Benchmark for RbHgCl3 (Pm-3m)

Lattice constant a
- calculated, r²SCAN: 5.294 Å
- lab: 5.219 Å (cubic)